When BaAl2O(BO3)2 [#5] (spin-restricted) is calculated with r²SCAN, the ΔHf is -3.0 eV/atom.
We ran a fit to the RPA's screening (on r2SCAN's bands) on ordered Rb0.25K0.75Cl [#229] and found that its range-separation parameter of the model dielectric function is 1.32 Å⁻¹.
We ran GGA-PBE on Mn5FeP3 [Ama2] and found that its ΔHf is -0.5 eV/atom.
When Li2CN2 [I4/mmm] is calculated with r²SCAN, the rigidity modulus is 15 GPa and the elastic modulus is 42 GPa.
When CsPtAg [P63/mmc] is calculated with r²SCAN, the crystallographic density Dx is 7.62 g/cm³ and the cohesive energy is 2.93 eV/atom.
We ran HSE on Li2SiN2 [P-3m1] and found that its calculated energy band gap is 4.2 eV.
We ran r²SCAN on BFO [#99] and found that its max. atomic moment is 3.60 Bohr magnetons, its volume magnetization μ0M is 0.00 T and its E(lowest non-FM order) − E(FM) is -190 meV per magnetic atom. In the lab, BiFeO3 (R3c) shows a saturation magnetisation of 0.01488 T (film, 298 K, weak ferromagnetism, maximum field 2387 kA/m). In the lab, BiFeO3 (perovskite, R3c) shows an ordered moment of 3.7 μB (for Fe, neutron diffraction).
We ran HSE on boron oxyfluoride [#26] and found that its calculated minimum vertical gap between the valence and conduction bands is 8.49 eV.